Calculated properties

ordered Ga0.5Al0.5Sb [R3m], uniaxial [0001] strain of -2.25%
functional: GGA-PBEsol
lattice parameter along the a axis: 4.366 Å
c lattice constant: 20.79 Å
mass density: 4.939 g/cm³
average distance from each atom to its closest neighbor: 2.633 Å
shortest Ga–neighbor distance in the first coordination shell: 2.624 Å
maximum first-shell Ga–neighbour separation r_max: 2.653 Å

BiScO3 [R3c], -1.5% biaxial strain in the (0001) plane
functional: GGA-PBEsol
lattice parameter along the a axis: 5.623 Å
c lattice constant: 14.51 Å
mass density: 7.574 g/cm³
average distance from each atom to its closest neighbor: 2.095 Å
maximum first-shell Bi–neighbour separation r_max: 2.431 Å
out-of-plane strain normal to (0001): 1.432 %

ordered Ge0.5Si2.5N4 [Pm], +1% equibiaxial strain in (001)
functional: GGA-PBEsol
lattice parameter along the a axis: 7.755 Å
b lattice parameter: 2.968 Å
c lattice constant: 7.677 Å
mass density: 3.536 g/cm³
average distance from each atom to its closest neighbor: 1.746 Å
shortest Ge–neighbor distance in the first coordination shell: 1.806 Å

ordered RuGe0.5Si0.5 [P2_1], uniaxial [010] strain of -0.75%
functional: GGA-PBE
lattice parameter along the a axis: 4.820 Å
b lattice parameter: 4.781 Å
c lattice constant: 4.839 Å
mass density: 9.021 g/cm³
average distance from each atom to its closest neighbor: 2.426 Å
shortest Ge–neighbor distance in the first coordination shell: 2.450 Å

Gd3Ir6GeSi2 [P63/mmc]
functional: PBE+U
lattice parameter along the a axis: 5.586 Å
c lattice constant: 15.50 Å

ordered BiIn0.5Ga0.5O3 [P-6m2], at a pressure of 6 GPa
functional: GGA-PBEsol
lattice parameter along the a axis: 3.627 Å
c lattice constant: 12.13 Å
mass density: 8.390 g/cm³
average distance from each atom to its closest neighbor: 2.067 Å

ZrSnS2Se2 [C2], uniaxial [010] strain of +1.5%
functional: GGA-PBE
lattice parameter along the a axis: 8.597 Å
b lattice parameter: 10.70 Å
c lattice constant: 6.035 Å
mass density: 3.611 g/cm³
average distance from each atom to its closest neighbor: 2.467 Å
shortest Se–neighbor distance in the first coordination shell: 2.554 Å

In2CTe [R3m], +0.5% equibiaxial strain in (0001)
functional: GGA-PBEsol
lattice parameter along the a axis: 3.967 Å
c lattice constant: 21.63 Å
mass density: 6.239 g/cm³
average distance from each atom to its closest neighbor: 2.365 Å
shortest In–neighbor distance in the first coordination shell: 2.173 Å
maximum first-shell In–neighbour separation r_max: 2.315 Å